DFT results

Calculations on Na2Li3InO4 (space group C2, #5) with r2SCAN+D3(BJ)-ATM (remark: doubtful: it includes the strain energy of another functional's geometry) yield an excess enthalpy over a mechanical mixture of C2/m Li5InO4 and C2/m Na5InO4 of 30.08 meV/atom.